DFT results

When Ba16NiGe16Si15 in R3 is calculated with DFT-r2SCAN, the bulk modulus is 52 GPa.
We ran r²SCAN+rVV10 on a (102)-oriented ordered Hg0.25Zn0.75Se surface in I-42m and found that its ionization potential is 5.86 eV.